DFT results

DD-r²SCANH gives substitutional O on the F site (site 1 of 3) in BiNiF5 [C2/c, no. 15] (site fraction 1/20) (remark: not the ground state) a theoretical HOMO-LUMO gap of 4.408 eV, a total magnetization of the cell of 9 μ_B and a maximum spin magnetic moment on a single atom of 1.858 μ_B.

DFT-r2SCAN gives In3P2Sb [P3m1, no. 156] a theoretical HOMO-LUMO gap of 0.000 eV.

DFT-HSE06 gives a neutral Ga vacancy (next to 2 As and 2 Sb) in In2Ga3As4Sb [Cm] (30-atom cell) a theoretical HOMO-LUMO gap of 0.000 eV.

DFT-PBEsol gives In7P4AsSb2 [Cm] a theoretical HOMO-LUMO gap of 0.000 eV.

DFT-HSE06 predicts that substitutional Pb on the Ge site in VLi2GeO5 [P4/nmm, no. 129] (site fraction 1/4) has a theoretical HOMO-LUMO gap of 2.358 eV, a total magnetization of the cell of 2 μ_B and a maximum spin magnetic moment on a single atom of 0.782 μ_B.

DFT-PBEsol predicts that Ga3In2N5 [Cm, no. 8] (remark: doubtful: it relaxed to a cell whose proportions differ from the given one's by over 8%) has a theoretical HOMO-LUMO gap of 0.174 eV.

DFT-HSE06 predicts that neutral Te on the Hg site in Hg2STe [I-42d, no. 122] (32-site supercell) has a theoretical HOMO-LUMO gap of 0.000 eV and a maximum spin magnetic moment on a single atom of 0.000 μ_B.

DFT-PBEsol gives a neutral N vacancy (site 4 of 5) in Ga3Al3N5P [Pm] (24-atom cell) a theoretical HOMO-LUMO gap of 0.000 eV.

DFT-PBEsol predicts that substitutional Zn on the N site in copper(I) tetracyanoborate [P-43m, no. 215] (site fraction 1/16) has a theoretical HOMO-LUMO gap of 0.386 eV.

DFT-HSE06 predicts that substitutional N on the Se site in Cd6SSe2Te3 [C222, no. 21] (site fraction 1/4) has a theoretical HOMO-LUMO gap of 0.000 eV.

DD-r²SCANH predicts that a neutral vacant Al site in Al4SrBaO8 [P-31m, no. 162] (42-site supercell) has a theoretical HOMO-LUMO gap of 2.976 eV, a total magnetization of the cell of 3 μ_B and a maximum spin magnetic moment on a single atom of 0.791 μ_B.

rev-vdW-DF2 gives substitutional Te on the At site (site 3 of 3) in TaAt4 [C2/m, no. 12] (site fraction 1/24) a theoretical HOMO-LUMO gap of 0.000 eV.

HISS predicts that Ge substituting for N in Sr3NBi [Pm-3m] (1 in 7) has a theoretical HOMO-LUMO gap of 0.525 eV.

HSE06+D3(BJ) gives substitutional Sb on the Se site (next to 3 Hf) in ZrHf2S4Se2 [P3m1, no. 156] (site fraction 1/8) a theoretical HOMO-LUMO gap of 0.000 eV.

DFT-HSE06 gives substitutional Co on the Ag site (site 1 of 2) in Ag2BeSiSe4 [I-4, no. 82] (site fraction 1/10) a theoretical HOMO-LUMO gap of 1.302 eV, a total magnetization of the cell of 2 μ_B and a maximum spin magnetic moment on a single atom of 1.897 μ_B.

GFN1-xTB (tight binding) predicts that neutral interstitial S in PdZr2S4 [I41/amd, no. 141] (28-site supercell) has a theoretical HOMO-LUMO gap of 0.123 eV.

DFT-HSE06 predicts that substitutional Sb on the Ge site (next to 2 Ge and 2 Si) in SiGe [R3, no. 146] (site fraction 1/16) has a theoretical HOMO-LUMO gap of 0.000 eV.

DFT-r2SCAN predicts that a neutral vacant Ga site (site 3 of 5) in AlGa5N4As2 [Cm, no. 8] (36-site supercell) has a theoretical HOMO-LUMO gap of 0.000 eV.

HSE03 gives N substituting for O (site 3 of 5) in α-NiMoO4 [C2/m] (3.12% N) a theoretical HOMO-LUMO gap of 1.596 eV, a total magnetization of the cell of 15 μ_B and a maximum spin magnetic moment on a single atom of 1.711 μ_B.

r²SCAN+D4 gives a neutral vacant Hg site (site 3 of 7) in Hg7SeTe6 [Cm, no. 8] (42-site supercell) a theoretical HOMO-LUMO gap of 0.000 eV.

AM05 gives Hf substituting for Mo in MgMoN2 [P63/mmc] (12.5% Hf) a theoretical HOMO-LUMO gap of 0.000 eV.

HSEsol gives substitutional Pb on the Al site (site 1 of 2) in Al2In4P5As [Pmm2, no. 25] (site fraction 1/4) a theoretical HOMO-LUMO gap of 0.000 eV.

r²SCAN+D4 predicts that a neutral Al interstitial in In2Al4N5As [P3m1] (48-atom cell) has a theoretical HOMO-LUMO gap of 0.000 eV.

optPBE-vdW gives Ni substituting for Cu in LaCu4Ga [F-43m] (1 in 16) a theoretical HOMO-LUMO gap of 0.000 eV.

HSE06+D3(BJ) predicts that substitutional As on the S site (site 3 of 4) in PtHf3S8 [C2/m, no. 12] (site fraction 1/24) has a theoretical HOMO-LUMO gap of 0.806 eV, a total magnetization of the cell of 1 μ_B and a maximum spin magnetic moment on a single atom of 0.409 μ_B.

rev-vdW-DF2 gives substitutional P on the S site in MoSTe [P63mc, no. 186] (site fraction 1/8) a theoretical HOMO-LUMO gap of 0.000 eV.

DFT-HSE06 predicts that ZnReF6 [R-3] has a theoretical HOMO-LUMO gap of 3.953 eV and a maximum spin magnetic moment on a single atom of 1.815 μ_B.

DFT-r2SCAN predicts that W substituting for Fe (8-fold site) in Fe3Al2Si3 [P-1] (1 in 12) (remark: doubtful: the moment doesn't fit the electron count, so bands are partly filled on this k-mesh) has a theoretical HOMO-LUMO gap of 0.000 eV.

DFT (LDA) gives substitutional Sn on the Zn site in B1 zinc oxide (site fraction 1/27) a theoretical HOMO-LUMO gap of 0.510 eV.

r²SCANh predicts that substitutional As on the Sb site (next to 3 Ga and 1 In) in Ga3InPSb3 [P1, no. 1] (site fraction 1/12) (remark: doubtful) has a theoretical HOMO-LUMO gap of 0.056 eV.

DFT-HSE06 predicts that substitutional Pb on the Ga site (2-fold site) in iron trigallide [P42/mnm, no. 136] (dopant: Pb, 8.33%) (remark: doubtful: the run may have ended in a false, metastable or unconverged electronic or spin state) has a theoretical HOMO-LUMO gap of 0.000 eV, a total magnetization of the cell of 0.999 μ_B and a maximum spin magnetic moment on a single atom of 1.328 μ_B.

DFT-PBEsol predicts that substitutional As on the S site in Pb4SSe2Te [P4/mmm, no. 123] (site fraction 1/4) has a theoretical HOMO-LUMO gap of 0.000 eV.